| crystal | case | method | remark | result |
|---|---|---|---|---|
| a free-standing (-111) film of 5 cation layers cut from monoclinic (P21/c) Hf0.5Zr0.5O2 | Hf and Zr in alternate planes, with 1 × (O replaced by 2 F) on each face per 44 Å² cell | one-shot HSE06 on r²SCAN+rVV10 orbitals and geometries | not checked against measurements; the k-mesh can miss a band edge | electron affinity (from the bulk band edge, face with the higher vacuum level) 2.70 eV; electron affinity (from the bulk band edge, face with the lower vacuum level) 2.61 eV |
| amorphous In-Ga-Zn oxide (In:Ga:Zn = 1:1:4) | Zn atom (bonded to 4 O at 1.95 to 1.99 Å) (the lower in coupling of 2 such), defect-free, quenched sample 1 | r²SCAN with semicore states | such values missed their lab check; a learned potential made the glass; the sign means little, as η is near 1 | quadrupole coupling C_Q of ⁶⁷Zn -5.1 MHz |